DFT results

crystal & space group & system & functional & remark & result \\
\hline
BaMg & P4/mmm, No. 123 & - & HISS & - & average volume per atom 43 Å³/atom \\
InGaAlAs3 & Cc & on the lattice of InGaAlP3 & PBEsol & without LO-TO splitting & highest optical phonon frequency at Γ 410 cm-1 \\
In4NPAs2 & R3m, No. 160 & +2% uniaxial strain parallel to [1-100] & r2SCAN+SOC & - & average volume per atom 25 Å³/atom \\
In2Ga2Se3Te & Cm, No. 8 & (100) in-plane biaxial strain of -1% & r2SCAN+D3(BJ) & - & longest Ga–neighbour distance in the first coordination sphere 2.640 angstrom; strain perpendicular to the (100) plane 0.665 % \\